Q: What does DFT-HSE06 give for an N vacancy near the interface of Si3N4 on the polar faces of GaN (1.2 Å into the amorphous Si3N4 from interface 1, the Ga face, (0001), of GaN against Si3N4, at a site bonded to 1 Ga + 2 Si) (remark: one site in one model; the glass itself may hold the carrier; this method missed its lab check)?
A: The trap energy E_T − E_V for the +3/+1 transition, with respect to the GaN valence band is 0.86 eV, the (+3/+1) charge transition level below the CBM of GaN is 2.35 eV, the ε(+3/+1) − E_VBM, a-Si3N4 is 0.36 eV, the E_C − E_t (+3/+1, a-Si3N4) is 4.08 eV, the trap energy E_T − E_V for the +1/0 transition, with respect to the GaN valence band is 2.71 eV and the (+1/0) charge transition level below the CBM of GaN is 0.50 eV.

Q: What does DFT (LDA) give for tetragonal (P42/nmc) Hf0.5Zr0.5O2 co-doped with Al on 3.12% and Y on 3.12% of the cation sites, with compensating vacancies on 1.56% of the O sites (stress-free, one quasi-random Hf15Zr15AlYO63 cell) (remark: not checked against measurements)?
A: The theoretical electronic band gap (counting any defect levels) is 4.12 eV.

Task: estimate the r²SCAN-D4//ωB97X-D3(BJ) result for the reactant complex of the gas-phase protolysis Ir(MeCp)(chd) + HCl → Ir(chd)Cl + MeCpH (singlet; MeCpH: 1-methylcyclopentadiene, chd: 1,3-cyclohexadiene) (remark: not checked against measurements).
Answer: ΔH(298 K) relative to separated reactants -29.1 kJ/mol

Task: estimate the RPBE result for LiTaO3 (R3c, No. 161) (LiNbO3-type structure, in uniaxial strain normal to (10-10), lateral lattice held).
Answer: true tensile stress at 1.2% strain 2.23 GPa, true tensile stress at 3% strain 4.95 GPa, true tensile stress at 4.5% strain 6.43 GPa, true tensile stress at 5.2% strain 6.68 GPa, true tensile stress at 5.6% strain 6.78 GPa and true tensile stress at 6% strain 6.82 GPa

Q: What does rev-vdW-DF2 give for BH adlayer on the Pt(111) surface (1.29 nm² cell)?
A: The eΦ at an adsorbate coverage of 7.0 per nm² is 5.61 eV, the adsorbate Bader charge, averaged over the adlayer, at 7.0 adsorbates/nm² is 0.50 e, the eΦ at an adsorbate coverage of 9.3 per nm² is 5.51 eV, the adsorbate Bader charge, averaged over the adlayer, at 9.3 adsorbates/nm² is 0.49 e, the eΦ at an adsorbate coverage of 11.7 per nm² is 5.38 eV and the adsorbate Bader charge, averaged over the adlayer, at 11.7 adsorbates/nm² is 0.47 e.

Task: estimate the DFT-r2SCAN result for tetragonal (P42/nmc) Hf0.5Zr0.5O2 with N on 9.38% of the anion sites and compensating vacancies on 4.69% of the O sites (stress-free, one quasi-random Hf16Zr16O55N6 cell) (remark: the same calculation in r2SCAN+rVV10 missed its lab check).
Answer: average clamped static dielectric constant 39.1, lowest principal static dielectric constant at constant strain 22.9, middle eigenvalue of the static dielectric tensor at fixed strain 38.5 and largest principal static ε_r at constant strain 55.8

Q: What does optB88-vdW//r²SCAN+rVV10 give for the reaction HfCl4 → HfCl3* + Cl* at a full inhibitor layer of benzotriazole (bound by benzotriazole → C6H5N3*; 1.9 per nm²) on clean Ru(0001) surface (1.57 nm² cell) (remark: not checked against measurements)?
A: The ΔE_TS (vs. separated reactants) is -2.12 eV, the ΔE‡ (from the adsorbed state) is 0.18 eV, the inhibitor-induced shift in transition-state energy (inhibited minus uninhibited surface, each at its best site) is 0.13 eV and the reaction energy from the separated reactants to the adsorbed products is -2.17 eV.

Task: estimate the r²SCAN ΔSCF on HSE06 geometries result for an O atom (bonded to 1 H at 0.97 Å, 1 Si at 1.71 Å and 1 Hf at 2.21 Å; bonded to the added H; 0.9 Å into the amorphous SiO2 from the interface) at interstitial H (charge +1; 1.7 Å into the amorphous SiO2 from the interface) in a stack of a-HfO2/a-SiO2 stack (remark: atoms' shifts narrowly missed their lab check; one small model of the interface).
Answer: E_B(O 1s, with defect) − E_B(O 1s, same atom without defect) 3.34 eV

Q: What does PBE0-D3(BJ)//ωB97X-D3(BJ) give for dissociative electron attachment to gas-phase MoO2Cl(OH) yielding MoOCl(OH)⁻ + O (remark: not checked against measurements)?
A: The 0 K thermochemical threshold energy is 4.57 eV.

Q: What does DFT-r2SCAN give for an isolated 2.3 nm thick (111) slab of Al (Fm-3m, No. 225) (10 atomic layers)?
A: The relaxed interlayer distance between layers 1 and 2 from the top is 2.315 Å, the relaxed interlayer distance between layers 2 and 3 from the top is 2.301 Å and the relaxed interlayer distance between layers 3 and 4 from the top is 2.307 Å.

Task: estimate the harmonic transition-state theory on optB88-vdW//rev-vdW-DF2 result for the reaction Ni(CH2CHCH2)(Cp)* + H* → Ni(Cp)* + CH3CHCH2* on Si-terminated NiSi2(111) (remark: the same calculation in rev-vdW-DF2 missed its lab check on barriers; only an estimate, as no saddle converged).
Answer: log₁₀(k_1/s⁻¹), forward step, per site with θ = 1 for each adsorbed reactant, T = 200 °C -1.1, log₁₀(k_1/s⁻¹), forward step, per site with θ = 1 for each adsorbed reactant, T = 300 °C 1.5, log₁₀(k_1/s⁻¹), forward step, per site with θ = 1 for each adsorbed reactant, T = 400 °C 3.3 and log10(k_rev/s⁻¹) at 300 °C, per site at unit coverages -9.1

Task: estimate the DFT-r2SCAN result for an In atom (bonded to 5 O; 2.04 Å from the defect) at an O vacancy (charge +2; the missing O was bonded to 2 In and 2 Zn; nearest metals In at 2.0 Å, Zn at 2.4 Å, In at 2.7 Å, Zn at 2.8 Å and In at 3.4 Å) in amorphous indium gallium zinc oxide with an atomic ratio of In:Ga:Zn = 4:1:1 (remark: not checked against measurements; a learned potential made the glass; includes a lasting rearrangement of the glass; without the cell's charged background, about 0.2 eV higher per unit of positive charge; with the core hole its sign may differ).
Answer: In 1s XPS binding energy shift (initial-state approximation) referenced to the mean of all In sites in the defect-free film 1.05 eV and In 1s binding energy shift in the initial-state approximation, relative to the same atom without the defect 0.67 eV

Task: estimate the ωB97M-V//ωB97X-D3(BJ) result for the gas-phase dissociation ZrF(NMe2)2⁺ → Zr(NMe2)2 + F⁺ (remark: not checked against measurements; a ground state's spin is unsure; spin-contaminated).
Answer: reaction energy for dissociation at 0 K 18.52 eV

Q: What does LDA on r²SCAN+rVV10 geometries give for the 180° domain wall on the (10-10) plane in wurtzite GaP (the zigzag inversion boundary IDB*, at +3% biaxial strain across the polar axis) (remark: not checked against measurements)?
A: The domain wall energy is 201.1 mJ/m² and the domain-wall motion barrier per unit wall area is 451.0 mJ/m².

Task: estimate the r²SCAN with HSE06 band edges result for Ta at an interstitial site in fluorite CaF2 (with the pure elements as reservoirs) (remark: a lower state may be missing; an unsure finite-size correction; not checked against measurements).
Answer: E_form (E_F at midgap) 3.35 eV and stable charge state q at midgap E_F 3 e

Task: estimate the r²SCAN+rVV10 result for the reaction MoF6 → MoF5* + F* on F-terminated amorphous Al2O3 (7.2 F nm⁻²) (1.11 nm² cell) (remark: one patch of a glass that a learned potential made; the slab has a lower form).
Answer: d_TS(Mo–O) of the bond formed in the reaction 1.82 Å, d_TS(F–Al) of the bond formed in the reaction 1.68 Å, Mo–F separation at the saddle point for the bond that breaks 2.74 Å, lower bound on ν_imag of the transition state 76 cm⁻¹ and zero-point energy of the transition state less that of the separated reactants 0.02 eV

Task: estimate the harmonic transition-state theory on RPBE//rev-vdW-DF2 result for the decomposition SiCl3CH3* → SiCl2CH3* + Cl* over Ni-terminated δ-Ni2Si(100), indexed with b < a < c.
Answer: log₁₀ of the forward rate constant k_f (s⁻¹) at 200 °C 5.3, log₁₀ of the forward rate constant k_f (s⁻¹) at 300 °C 6.5, log₁₀ of the forward rate constant k_f (s⁻¹) at 400 °C 7.4, log10(k_rev/s⁻¹) at 300 °C, per site at unit coverages 0.7 and log10 of the fraction of gas-phase collisions with the surface that lead to reaction at 300 °C -10.3

Task: estimate the RPBE result for Al8Mo3 (C2/m, No. 12) (remark: not checked against measurements; it has a gap in HSE06, so may be no metal).
Answer: ρλ product (constant mean free path), xx, along a 349 ×10⁻¹⁶ Ω m², ρ·λ figure of merit along b (yy, constant mean free path) 628 ×10⁻¹⁶ Ω m², zz component of resistivity times mean free path, constant-mean-free-path approximation 427 ×10⁻¹⁶ Ω m², ρ·λ figure of merit, xz component (constant mean free path) -40.0 ×10⁻¹⁶ Ω m² and orientation-averaged ρ₀λ figure of merit in the constant-mean-free-path approximation 437 ×10⁻¹⁶ Ω m²

Q: What does r²SCAN + harmonic transition-state theory give for an N dangling bond (back-bonded to two Si) near the nitrided SiO2/Si(110) interface (0.3 Å into the amorphous SiO2 from interface 2, total charge 0, reaction: N• + H2 → N-H + H) (remark: one path at one site in one model; the released atom ends up bonded, not free; only H's modes are counted; no tunnelling; not checked against measurements)?
A: The k_f,H/k_f,D at 125 °C is 3.9, the k_f,H/k_f,D at 400 °C is 2.6, the kinetic isotope effect on the reverse rate constant, k_H/k_D, at 125 °C is 7.0 and the kinetic isotope effect on the reverse rate constant, k_H/k_D, at 400 °C is 3.1.

Q: What does detailed balance with unit sticking on r²SCAN+rVV10//rev-vdW-DF2 give for adsorbed Al(CH3)2Cl on Al/Rh-terminated RhAl(110) (remark: the same calculation in rev-vdW-DF2 missed its lab check on binding energies)?
A: The log10(k_des/s⁻¹) at 200 °C is -0.9, the log10(k_des/s⁻¹) at 300 °C is 2.4 and the log10(k_des/s⁻¹) at 400 °C is 4.6.

Q: What does DD-r²SCAN give for Ga incorporated on the P sublattice in zinc-blende InP (net spin 2 μB at charge 0 and 1 μB at charge -1) (remark: the spin is unsure; the carrier changes its orbital on the way; such barriers missed their lab check, and real ones can be far lower)?
A: The nonradiative electron capture barrier in the Marcus approximation, charge state 0 before capture is 0.18 eV and the activation barrier for capture of a hole at charge -1, Marcus model is 0.31 eV.

Q: What does ωB97M-V//ωB97X-D3(BJ) give for the gas-phase dissociative electron attachment e⁻ + FeCp(NH2) → Fe(NH2)⁻ + Cp (remark: not checked against measurements)?
A: The 0 K thermochemical threshold energy is 2.68 eV.

Q: What does DFT-HSE06 give for interstitial F in non-crystalline In-Zn oxide of metal ratio In:Zn = 1:3 (at a site where it rests at charge -1 as a fluoride ion, with F bonded to In at 2.15 Å, Zn at 2.16 Å, Zn at 2.24 Å, Fermi level at the conduction band minimum, against ½F2) (remark: a learned potential made the glass; not checked against measurements; one site in one model)?
A: The charged-state formation energy (q = -1) is -2.82 eV.

Q: What does r²SCAN-D4//ωB97X-D3(BJ) give for the gas-phase dissociative ionization e⁻ + Zn(OMe)2 → Zn(OMe) + OCH3⁺ (rearranged) + 2 e⁻ (remark: not checked against measurements)?
A: The 0 K thermochemical threshold energy is 10.73 eV.